DFT results

At the SCAN level, Mg2BeCd2HgTe6 (space group Pm) shows a mh* (harmonic average over directions) of 0.262 mₑ. At the PBEsol+D3(BJ) level, tetragonal InAl₄P₄As (space group I-4, tetragonal) shows a mh* (harmonic average over directions) of 0.302 mₑ. According to PBEsol, Sr2Ca2AsBiO (space group I4mm) (remark: doubtful) has a mh* (harmonic average over directions) of 0.257 mₑ. According to r2SCAN, trigonal TlCaSbCl₆ (space group P312, trigonal) (in the unit cell of CsCaSbCl₆) has a mh* (harmonic average over directions) of 2.264 mₑ. According to r2SCAN-L, rhombohedral NaLaIn₂I₆ (space group R3, rhombohedral) (under uniaxial strain of -1.5% in the [0001] direction) has a mh* (harmonic average over directions) of 1.497 mₑ. At the PBEsol level, BeCu2TiTe4 (space group I-4) shows a mh* (harmonic average over directions) of 0.422 mₑ. According to AM05, monoclinic RbTaP₂O₈ (space group C2/m, monoclinic) (under uniaxial strain of +1.5% in the [001] direction) (remark: doubtful) has a mh* (harmonic average over directions) of 3.630 mₑ. According to LDA, monoclinic MgSc₂Se₂S₂ (space group C2, monoclinic) has a mh* (harmonic average over directions) of 1.609 mₑ.